First-principles data

Q: What does r2SCAN give for a neutral vacancy on the iridium sublattice in Sc4Ir2Pt (R-3m) (28-atom cell)?
A: The mean radial displacement of the defect's first coordination shell (positive outward) is 0.054 Å and the largest host-atom relaxation distance is 0.225 Å.

Task: estimate the PET-OMat-S (machine-learned potential) result for a neutral Se-on-Ag antisite in LiAgGa2Se4 (I-4) (32-atom cell, from the pure elements).
Answer: formation energy E_f 1.81 eV

Task: estimate the HSE06 result for the (010) surface plane of InSb2Se (P-1) (20.9 Å film).
Answer: mean nearest-neighbor separation 2.747 Å, film thickness t from the outermost nuclear positions 20.14 Å and separation of the closest pair of atoms 2.665 Å

Q: What does PBEsol give for gold substituting for rhodium in CsCl-type MnRh (1 in 16)?
A: The density of states N(E) averaged over approximately EF ± 0.4 eV is 0.753 states/eV per atom, the spin polarization ratio near the Fermi energy is 59.98 %, the total spin moment ms of the cell is 66.38 μ_B and the maximum local spin moment is 3.522 μ_B.

Task: estimate the AM05 result for a neutral vacancy on the platinum sublattice (next to 8 Pt and 4 Y) in YHfPt6 (P4/mmm) (32-atom cell).
Answer: density of states N(E) averaged over approximately EF ± 0.4 eV 0.490 states/eV per atom

Q: What does optB86b-vdW give for phosphorus substituting for arsenic in Ti4AuAsN2 (P-6m2) (1 in 4) (remark: doubtful: it includes the strain energy of another functional's geometry)?
A: The energy of substitution is -0.58 eV.

Task: estimate the GFN1-xTB (tight binding) result for CaTi2O4 (Cmcm).
Answer: bulk modulus 91 GPa

Q: What does HSE06 give for ordered Cu5Hg2Al0.5Ga0.5 (Cmmm)?
A: The density of states N(E) averaged over approximately EF ± 0.4 eV is 0.203 states/eV per atom.

Q: What does r2SCAN give for neutral helium at an interstitial site in CuSeO4 (C2/c) (36-atom cell)?
A: The total spin moment ms of the cell is 6 μ_B and the maximum local spin moment is 0.697 μ_B.

Q: What does r²SCAN+SOC give for an isolated sheet of NbW4S5Se5 (remark: doubtful)?
A: The WF is 5.62 eV.

Task: estimate the rMS-RPBEl result for the (110) surface plane of Sc3AgIn2 (P4/mmm) (7.1 Å film) (remark: doubtful).
Answer: density of states N(E) averaged over approximately EF ± 0.2 eV 0.852 states/eV per atom

Task: estimate the HISS result for the (10-10) surface plane of KCuCl2 (R-3m) (9.8 Å film) (remark: doubtful: it includes the strain energy of another functional's geometry).
Answer: E_surf 0.25 J/m²

Q: What does BEEF-vdW give for the (10-10) surface of MnAl6Si2 (P-62m) (17.7 Å film)?
A: The WF is 4.01 eV.

Task: estimate the HSE06 result for a film, in (100) orientation, of PtB (about 8 Å thick, with Pd for the outermost Pt).
Answer: density of states N(E) averaged over approximately EF ± 0.2 eV 0.359 states/eV per atom

Task: estimate the PBEsol result for a neutral vacancy on the bismuth sublattice in Bi2Pd (Fm-3m) (24-atom cell).
Answer: density of states N(E) averaged over approximately EF ± 0.4 eV 0.456 states/eV per atom

Task: estimate the HSE06 result for Si substituting for As (site 2 of 3) in Al4PAs3 (P3m1) (1 in 12).
Answer: theoretical largest spacing between adjacent energy levels near the Fermi level 1.815 eV and theoretical HOMO-LUMO gap 0.000 eV